[an optimally tuned hybrid (PBE-based)] Cs2Br3Cl3 (Pmc21): tuned SR EXX fraction = 43.2 %, mean-square spread of the Wannier orbital chosen for optimal tuning = 7.67 Å²
[an optimally tuned hybrid (PBE-based)] Li3AuS2 (lithium gold sulfide) (Ibam, orthorhombic): tuned SR EXX fraction = 34.1 %, mean-square spread of the Wannier orbital chosen for optimal tuning = 2.15 Å²
[an optimally tuned hybrid (PBE-based)] K2TeS2 (Cmc21, orthorhombic): tuned SR EXX fraction = 30.3 %, mean-square spread of the Wannier orbital chosen for optimal tuning = 5.28 Å²
[an optimally tuned hybrid (PBE-based)] Sb2SiO5 (C2/c): tuned SR EXX fraction = 24.0 %, mean-square spread of the Wannier orbital chosen for optimal tuning = 0.90 Å²
[an optimally tuned hybrid (PBE-based)] AgRh(CO3)2 (R-3, rhombohedral): tuned SR EXX fraction = 45.5 %, mean-square spread of the Wannier orbital chosen for optimal tuning = 0.88 Å²
[an optimally tuned hybrid (PBE-based)] ZnCrO4 (zinc chromium oxide) (Cmcm, orthorhombic): tuned SR EXX fraction = 18.3 %, mean-square spread of the Wannier orbital chosen for optimal tuning = 1.02 Å²
[an optimally tuned hybrid (PBE-based)] wolframite-type ScTaO4: tuned SR EXX fraction = 25.3 %, mean-square spread of the Wannier orbital chosen for optimal tuning = 1.07 Å²
[an optimally tuned hybrid (PBE-based)] CaGa2N2 (R-3m): tuned SR EXX fraction = 16.5 %, mean-square spread of the Wannier orbital chosen for optimal tuning = 1.91 Å²
[an optimally tuned hybrid (PBE-based)] K2CuP (potassium copper phosphide) (Cmcm, orthorhombic): tuned SR EXX fraction = 24.4 %, mean-square spread of the Wannier orbital chosen for optimal tuning = 3.57 Å²
[an optimally tuned hybrid (PBE-based)] KSbBr2Cl2 (P2/c): tuned SR EXX fraction = 37.8 %, mean-square spread of the Wannier orbital chosen for optimal tuning = 1.73 Å²
[an optimally tuned hybrid (PBE-based)] RbGeBr3 (Pna21, orthorhombic): tuned SR EXX fraction = 44.3 %, mean-square spread of the Wannier orbital chosen for optimal tuning = 1.84 Å²
[an optimally tuned hybrid (PBE-based)] Tl2TeO3 (P3): tuned SR EXX fraction = 22.1 %, mean-square spread of the Wannier orbital chosen for optimal tuning = 1.09 Å²
[an optimally tuned hybrid (PBE-based)] K3CuAu2As2 (potassium copper gold arsenide) (C2/m, monoclinic): tuned SR EXX fraction = 24.5 %, mean-square spread of the Wannier orbital chosen for optimal tuning = 3.56 Å²
[an optimally tuned hybrid (PBE-based)] CuSiPS (Pca21, orthorhombic): tuned SR EXX fraction = 21.8 %, mean-square spread of the Wannier orbital chosen for optimal tuning = 6.29 Å²
[an optimally tuned hybrid (PBE-based)] ScIn2GaCl6 (Fm-3m): tuned SR EXX fraction = 42.4 %, mean-square spread of the Wannier orbital chosen for optimal tuning = 7.90 Å²
[an optimally tuned hybrid (PBE-based)] cubic double perovskite Sr2AlSbO6: tuned SR EXX fraction = 28.7 %, mean-square spread of the Wannier orbital chosen for optimal tuning = 1.08 Å²